{"compound": "beta-NaFeO2-type LiGaSe₂", "method": "r2SCAN", "lattice thermal conductivity along the a axis at 300 K from the Boltzmann transport equation with r2SCAN [W/mK]": 7.46, "κL along b at 300 K (r2SCAN, phonon BTE) [W/mK]": 7.11, "c-axis phonon thermal conductivity κph at T = 300 K (Boltzmann transport equation, r²SCAN meta-GGA) [W/mK]": 8.49, "phonon mean free path at 50% cumulative lattice thermal conductivity at 300 K (BTE, r2SCAN) [nm]": 129.1, "mean κ_lat at 300 K with no phonon–isotope scattering (r2SCAN phonon BTE) [W/mK]": 7.94, "Γ_4ph/Γ_total of heat-carrying phonons at 300 K (r2SCAN, BTE) [%]": 13.0}
{"compound": "rhombohedral TlYS₂", "space_group": "R3̄m, #166", "method": "r2SCAN+rVV10", "lattice thermal conductivity along the a axis at 300 K from the Boltzmann transport equation with r2SCAN [W/mK]": 2.90, "κL along b at 300 K (r2SCAN, phonon BTE) [W/mK]": 2.90, "c-axis phonon thermal conductivity κph at T = 300 K (Boltzmann transport equation, r²SCAN meta-GGA) [W/mK]": 1.54, "phonon mean free path at 50% cumulative lattice thermal conductivity at 300 K (BTE, r2SCAN) [nm]": 8.4, "mean κ_lat at 300 K with no phonon–isotope scattering (r2SCAN phonon BTE) [W/mK]": 2.46, "Γ_4ph/Γ_total of heat-carrying phonons at 300 K (r2SCAN, BTE) [%]": 24.5}
{"compound": "tetragonal BeZnSn₂Sb₄", "space_group": "I4̄, #82", "method": "r2SCAN", "lattice thermal conductivity along the a axis at 300 K from the Boltzmann transport equation with r2SCAN [W/mK]": 14.73, "κL along b at 300 K (r2SCAN, phonon BTE) [W/mK]": 14.73, "c-axis phonon thermal conductivity κph at T = 300 K (Boltzmann transport equation, r²SCAN meta-GGA) [W/mK]": 13.29, "phonon mean free path at 50% cumulative lattice thermal conductivity at 300 K (BTE, r2SCAN) [nm]": 296.3, "mean κ_lat at 300 K with no phonon–isotope scattering (r2SCAN phonon BTE) [W/mK]": 14.63, "Γ_4ph/Γ_total of heat-carrying phonons at 300 K (r2SCAN, BTE) [%]": 9.8}
{"compound": "tetragonal ordered Mg₀.₅Hg₀.₅SiP₂", "space_group": "I4̄, #82", "method": "r2SCAN", "lattice thermal conductivity along the a axis at 300 K from the Boltzmann transport equation with r2SCAN [W/mK]": 7.28, "κL along b at 300 K (r2SCAN, phonon BTE) [W/mK]": 7.28, "c-axis phonon thermal conductivity κph at T = 300 K (Boltzmann transport equation, r²SCAN meta-GGA) [W/mK]": 7.10, "phonon mean free path at 50% cumulative lattice thermal conductivity at 300 K (BTE, r2SCAN) [nm]": 182.9, "mean κ_lat at 300 K with no phonon–isotope scattering (r2SCAN phonon BTE) [W/mK]": 7.32, "Γ_4ph/Γ_total of heat-carrying phonons at 300 K (r2SCAN, BTE) [%]": 15.2}
{"compound": "rhombohedral perovskite PrAlO₃", "method": "r2SCAN", "lattice thermal conductivity along the a axis at 300 K from the Boltzmann transport equation with r2SCAN [W/mK]": 7.31, "κL along b at 300 K (r2SCAN, phonon BTE) [W/mK]": 7.31, "c-axis phonon thermal conductivity κph at T = 300 K (Boltzmann transport equation, r²SCAN meta-GGA) [W/mK]": 10.44, "phonon mean free path at 50% cumulative lattice thermal conductivity at 300 K (BTE, r2SCAN) [nm]": 4.4, "mean κ_lat at 300 K with no phonon–isotope scattering (r2SCAN phonon BTE) [W/mK]": 8.36, "Γ_4ph/Γ_total of heat-carrying phonons at 300 K (r2SCAN, BTE) [%]": 9.1}
{"compound": "monoclinic YFeSbO₆", "space_group": "C2, #5", "method": "r2SCAN", "remark": "without scattering by spins", "lattice thermal conductivity along the a axis at 300 K from the Boltzmann transport equation with r2SCAN [W/mK]": 8.66, "κL along b at 300 K (r2SCAN, phonon BTE) [W/mK]": 8.19, "c-axis phonon thermal conductivity κph at T = 300 K (Boltzmann transport equation, r²SCAN meta-GGA) [W/mK]": 6.82, "mean κ_lat at 300 K with no phonon–isotope scattering (r2SCAN phonon BTE) [W/mK]": 7.92, "lattice contribution to the thermal conductivity at 300 K, maximized over direction (Boltzmann equation, r2SCAN functional) [W/mK]": 8.78}
{"compound": "Ra5CrN5", "space_group": "C2/m", "method": "r2SCAN+rVV10", "lattice thermal conductivity along the a axis at 300 K from the Boltzmann transport equation with r2SCAN [W/mK]": 2.75, "κL along b at 300 K (r2SCAN, phonon BTE) [W/mK]": 2.51, "c-axis phonon thermal conductivity κph at T = 300 K (Boltzmann transport equation, r²SCAN meta-GGA) [W/mK]": 1.18, "phonon mean free path at 50% cumulative lattice thermal conductivity at 300 K (BTE, r2SCAN) [nm]": 57.0, "mean κ_lat at 300 K with no phonon–isotope scattering (r2SCAN phonon BTE) [W/mK]": 2.14, "Γ_4ph/Γ_total of heat-carrying phonons at 300 K (r2SCAN, BTE) [%]": 4.9}
{"compound": "orthorhombic Rb₂CdO₂", "space_group": "Pbcn, #60", "method": "r2SCAN", "lattice thermal conductivity along the a axis at 300 K from the Boltzmann transport equation with r2SCAN [W/mK]": 0.93, "κL along b at 300 K (r2SCAN, phonon BTE) [W/mK]": 1.11, "c-axis phonon thermal conductivity κph at T = 300 K (Boltzmann transport equation, r²SCAN meta-GGA) [W/mK]": 1.59, "phonon mean free path at 50% cumulative lattice thermal conductivity at 300 K (BTE, r2SCAN) [nm]": 8.2, "mean κ_lat at 300 K with no phonon–isotope scattering (r2SCAN phonon BTE) [W/mK]": 1.22, "Γ_4ph/Γ_total of heat-carrying phonons at 300 K (r2SCAN, BTE) [%]": 10.0}
{"compound": "tetragonal Al₂SiTe", "space_group": "I4̄2d, #122", "method": "r2SCAN", "lattice thermal conductivity along the a axis at 300 K from the Boltzmann transport equation with r2SCAN [W/mK]": 16.28, "κL along b at 300 K (r2SCAN, phonon BTE) [W/mK]": 16.28, "c-axis phonon thermal conductivity κph at T = 300 K (Boltzmann transport equation, r²SCAN meta-GGA) [W/mK]": 14.77, "phonon mean free path at 50% cumulative lattice thermal conductivity at 300 K (BTE, r2SCAN) [nm]": 188.4, "mean κ_lat at 300 K with no phonon–isotope scattering (r2SCAN phonon BTE) [W/mK]": 16.59, "Γ_4ph/Γ_total of heat-carrying phonons at 300 K (r2SCAN, BTE) [%]": 8.0}
{"compound": "trigonal WSeS", "space_group": "P3̄m1, #164", "method": "r2SCAN+D4", "lattice thermal conductivity along the a axis at 300 K from the Boltzmann transport equation with r2SCAN [W/mK]": 81.66, "κL along b at 300 K (r2SCAN, phonon BTE) [W/mK]": 81.66, "c-axis phonon thermal conductivity κph at T = 300 K (Boltzmann transport equation, r²SCAN meta-GGA) [W/mK]": 1.86, "Γ_4ph/Γ_total of heat-carrying phonons at 300 K (r2SCAN, BTE) [%]": 2.0, "phonon mean free path at 50% cumulative lattice thermal conductivity at 300 K (BTE, r2SCAN) [nm]": 199.5, "mean κ_lat at 300 K with no phonon–isotope scattering (r2SCAN phonon BTE) [W/mK]": 59.42}
{"compound": "orthorhombic Cd₂ZnTe₂Se", "space_group": "Cmc2₁, #36", "method": "r2SCAN+rVV10", "lattice thermal conductivity along the a axis at 300 K from the Boltzmann transport equation with r2SCAN [W/mK]": 3.29, "κL along b at 300 K (r2SCAN, phonon BTE) [W/mK]": 3.48, "c-axis phonon thermal conductivity κph at T = 300 K (Boltzmann transport equation, r²SCAN meta-GGA) [W/mK]": 3.76, "phonon mean free path at 50% cumulative lattice thermal conductivity at 300 K (BTE, r2SCAN) [nm]": 147.3, "mean κ_lat at 300 K with no phonon–isotope scattering (r2SCAN phonon BTE) [W/mK]": 3.54, "Γ_4ph/Γ_total of heat-carrying phonons at 300 K (r2SCAN, BTE) [%]": 20.3}
{"compound": "pyrite-type MgTe2", "space_group": "Pa-3", "method": "r2SCAN+rVV10", "lattice thermal conductivity along the a axis at 300 K from the Boltzmann transport equation with r2SCAN [W/mK]": 4.39, "κL along b at 300 K (r2SCAN, phonon BTE) [W/mK]": 4.39, "c-axis phonon thermal conductivity κph at T = 300 K (Boltzmann transport equation, r²SCAN meta-GGA) [W/mK]": 4.39, "phonon mean free path at 50% cumulative lattice thermal conductivity at 300 K (BTE, r2SCAN) [nm]": 32.3, "mean κ_lat at 300 K with no phonon–isotope scattering (r2SCAN phonon BTE) [W/mK]": 4.89, "Γ_4ph/Γ_total of heat-carrying phonons at 300 K (r2SCAN, BTE) [%]": 21.5}
{"compound": "monoclinic AgCd₂AlSe₂S₂", "space_group": "Cm, #8", "method": "r2SCAN+rVV10", "lattice thermal conductivity along the a axis at 300 K from the Boltzmann transport equation with r2SCAN [W/mK]": 0.66, "κL along b at 300 K (r2SCAN, phonon BTE) [W/mK]": 1.31, "c-axis phonon thermal conductivity κph at T = 300 K (Boltzmann transport equation, r²SCAN meta-GGA) [W/mK]": 0.81, "phonon mean free path at 50% cumulative lattice thermal conductivity at 300 K (BTE, r2SCAN) [nm]": 6.6, "mean κ_lat at 300 K with no phonon–isotope scattering (r2SCAN phonon BTE) [W/mK]": 0.93, "Γ_4ph/Γ_total of heat-carrying phonons at 300 K (r2SCAN, BTE) [%]": 30.3}
{"compound": "monoclinic CaSc₂Te₄", "space_group": "P2/m, #10", "method": "r2SCAN", "lattice thermal conductivity along the a axis at 300 K from the Boltzmann transport equation with r2SCAN [W/mK]": 4.15, "κL along b at 300 K (r2SCAN, phonon BTE) [W/mK]": 4.89, "c-axis phonon thermal conductivity κph at T = 300 K (Boltzmann transport equation, r²SCAN meta-GGA) [W/mK]": 2.64, "phonon mean free path at 50% cumulative lattice thermal conductivity at 300 K (BTE, r2SCAN) [nm]": 25.4, "mean κ_lat at 300 K with no phonon–isotope scattering (r2SCAN phonon BTE) [W/mK]": 3.84, "Γ_4ph/Γ_total of heat-carrying phonons at 300 K (r2SCAN, BTE) [%]": 6.7}
{"compound": "tetragonal Sc₂WO₆", "space_group": "P4₂/mnm, #136", "method": "r2SCAN", "lattice thermal conductivity along the a axis at 300 K from the Boltzmann transport equation with r2SCAN [W/mK]": 10.43, "κL along b at 300 K (r2SCAN, phonon BTE) [W/mK]": 10.43, "c-axis phonon thermal conductivity κph at T = 300 K (Boltzmann transport equation, r²SCAN meta-GGA) [W/mK]": 9.58, "phonon mean free path at 50% cumulative lattice thermal conductivity at 300 K (BTE, r2SCAN) [nm]": 51.5, "mean κ_lat at 300 K with no phonon–isotope scattering (r2SCAN phonon BTE) [W/mK]": 10.19, "Γ_4ph/Γ_total of heat-carrying phonons at 300 K (r2SCAN, BTE) [%]": 7.1}
{"compound": "ZnInPS", "space_group": "R3m", "method": "r2SCAN", "lattice thermal conductivity along the a axis at 300 K from the Boltzmann transport equation with r2SCAN [W/mK]": 12.29, "κL along b at 300 K (r2SCAN, phonon BTE) [W/mK]": 12.29, "c-axis phonon thermal conductivity κph at T = 300 K (Boltzmann transport equation, r²SCAN meta-GGA) [W/mK]": 15.05, "phonon mean free path at 50% cumulative lattice thermal conductivity at 300 K (BTE, r2SCAN) [nm]": 163.4, "mean κ_lat at 300 K with no phonon–isotope scattering (r2SCAN phonon BTE) [W/mK]": 13.41, "Γ_4ph/Γ_total of heat-carrying phonons at 300 K (r2SCAN, BTE) [%]": 15.0}